Computed values

InGaZnO4 (IGZO) in P2/m, no. 10, point defect S_O, Ga and Zn ordered in rows, charge +3, spin 1/2, on the O site with 3 In and 1 Zn at a mean 2.12 Å, about C1 symmetry, nucleus: Zn with 3 O at 1.85 to 1.99 Å and 1 S at 2.37 Å, 2.37 Å from the atom with the most spin by HSE06 hybrid DFT (remark: this charge is never the stable one; the isotropic part lacks core polarization) => isotropic hyperfine coupling constant of ⁶⁷Zn -3.05 MHz, ⁶⁷Zn dipolar hyperfine coupling T (A∥ = a_iso + 2T) 3.09 MHz
B4 zinc oxide, point defect Cu_Zn, charge +1, spin 1, about C1 symmetry, nucleus: Zn with 4 O at 1.95 to 2.04 Å, 3.27 Å from the atom with the most spin by PBEsol on HSE06 geometries (remark: the isotropic part lacks core polarization) => isotropic hyperfine coupling constant of ⁶⁷Zn -2.97 MHz, ⁶⁷Zn dipolar hyperfine coupling T (A∥ = a_iso + 2T) -0.67 MHz